{"compound": "AuCu3Eu2Ge4", "space_group": "C222, #21", "method": "DFT (r2SCAN)", "magnetic moment [μB per atom]": 1.36}
{"compound": "Pd3Pt4", "space_group": "Immm, #71", "system": "neutral missing platinum atom (VPt) (next to 5 Pd and 7 Pt), 35-atom cell", "method": "DFT (r2SCAN)", "density of states within about 0.4 eV of the Fermi level [states/eV per atom]": 1.512}